DFT results

Crystal & Symmetry & Case & Functional & Result \\
\hline
Zn4Te3S & P-43m & - & Stillinger-Weber (force field) & highest zone-centre vibration of the computed cell 406.4 cm⁻¹; energy of mixing from ZnTe and ZnS in the F-43m structure 27.16 meV/atom \\
vysotskite (PdS) & P42/m & neutral Pd vacancy (V(Pd)) (site 2 of 3), 32-atom cell & r²SCAN & mean outward shift of the defect site's first shell of neighbours 0.029 Å; largest shift of a host atom 0.054 Å \\